Calculated properties

compound, symmetry, case, method, remark, result
tetragonal TiAl₃ (titanium trialuminide), "P4/mmm, #123", -, PBEsol, -, volume 16.1 Å³ per atom
fluorite-type Ga₂Pt, "Fm3̄m, #225", -1% biaxial strain parallel to (110), PBEsol, doubtful, strain normal to the (110) plane 1.248 %